Compound & Symmetry & Case & Functional & Remark & Result \\
\hline
rock-salt ScN & Fm-3m, #225 & (001) face, d_slab = 6.7 Å & GGA-PBE & doubtful: it includes the strain energy of another functional's geometry & surface energy 1.2 J/m² \\
ScAlGa6O12 & P1 & - & GGA-PBE & - & mean electron mass 0.29 electron masses \\
PdNiGeSi & Pmm2, #25 & - & PET-OMat-S (machine-learned potential) & - & elastic constant C44 67.78 GPa; Poisson's ratio (Hill average) 0.339; longitudinal speed of sound in a polycrystal 5.078 km/s; transverse speed of sound in a polycrystal 2.508 km/s; elastic Debye temperature 348.9 K \\
Ta2NiS5 & Cmcm, #63 & isolated sheet, 1 monolayer & r²SCAN & - & work function 5.6 eV \\
pyrochroite H2MnO2 & - & isolated sheet, 3L & LDA & not the ground state & ionization potential 2.0 eV \\
fcc NbH2 & - & - & r²SCAN & - & density of states within about 0.4 eV of the Fermi level 0.347 states/eV per atom \\
Sc3In2N5 & Immm, #71 & - & GGA-PBE & - & volume 12 Å³ per atom \\
Nb2C & - & (10-10) thin film, ca. 8 Å thick, outermost niobium exchanged for tantalum & RPBE & - & work function 3.5 eV \\
HfTi4N5 & C2/m & neutral N vacancy (next to 2 Hf and 4 Ti), 30-atom cell & GGA-PBEsol & - & mean outward shift of the defect site's first shell of neighbours 0.068 Å; largest shift of a host atom 0.105 Å \\
Rb2Cu2Cl3Br3 & Cm, #8 & - & GGA-PBEsol & - & density of states within about 0.4 eV of the Fermi level 0.626 states/eV per atom \\
LuAlO3 & I4/mcm, #140 & - & HSE06@PBE & - & calculated band gap 5.8 eV \\
In5Al2P6As & Imm2 & Zn substituting for Al (next to 4 P), 1 in 4 & WC & doubtful: it includes the strain energy of another functional's geometry & substitution energy 1.4 eV \\